Sc6InBi (space group P4/mmm)
functional: DFT (r2SCAN)
formation energy: -0.39 eV per atom

C4H10N16O8 (space group P-1)
functional: r²SCAN+rVV10
formation energy: -0.08 eV per atom

CuMgSr (space group No. 189)
functional: DFT (r2SCAN)
formation energy: -0.03 eV per atom

Ti5RhPt4 (space group P4/mmm)
functional: DFT (r2SCAN)
formation energy: -0.94 eV per atom

Mo7W (space group No. 166)
functional: DFT (r2SCAN)
formation energy: 0.00 eV per atom

LiCe2Br8 (space group C2/m)
functional: r²SCAN+rVV10
formation energy: -1.88 eV per atom

Sr3N2 (space group C2/m)
functional: DFT (r2SCAN)
formation energy: -0.63 eV per atom
experiment: Sr3N2 (phase not stated): formation enthalpy -0.817 eV/atom (298 K)

NH4MnPO4·H2O (space group Pmn21)
functional: r²SCAN+U+rVV10
formation energy: -1.46 eV per atom

La6SSb3Se2 (space group No. 12)
functional: r²SCAN+rVV10
formation energy: -1.92 eV per atom

AlBi2Cs2Li (space group No. 72)
functional: r²SCAN+rVV10
formation energy: -0.55 eV per atom

SrCaGe2N4 (space group I-4)
functional: DFT (r2SCAN)
formation energy: -0.74 eV per atom

PdPt4Ta (space group No. 12)
functional: DFT (r2SCAN)
formation energy: -0.55 eV per atom

Co2P2Sc (space group No. 129)
functional: DFT (r2SCAN)
formation energy: -0.92 eV per atom

NaP3Si2 (space group No. 5)
functional: DFT (r2SCAN)
formation energy: -0.37 eV per atom

Al2F9V (space group No. 164)
functional: r²SCAN+U
formation energy: -3.63 eV per atom

ScZr2Fe3 (space group P4/mmm)
functional: DFT (r2SCAN)
formation energy: 0.02 eV per atom

Fe2MgSc3 (space group No. 123)
functional: DFT (r2SCAN)
formation energy: 0.01 eV per atom

BaRuAl3 (space group Pm-3m)
functional: DFT (r2SCAN)
formation energy: -0.47 eV per atom

Au3Ge (space group No. 59)
functional: DFT (r2SCAN)
formation energy: 0.07 eV per atom

CrF6In2Rb (space group No. 58)
functional: r²SCAN+U
formation energy: -2.58 eV per atom

C26H36B10O8 (space group P-1)
functional: r²SCAN+rVV10
formation energy: -0.28 eV per atom

Cl4F2K2Ta (space group No. 12)
functional: r²SCAN+rVV10
formation energy: -2.44 eV per atom

MoTaZn4 (space group No. 216)
functional: DFT (r2SCAN)
formation energy: -0.14 eV per atom

KAmSiS4 (space group P21)
functional: r²SCAN+rVV10
formation energy: -1.50 eV per atom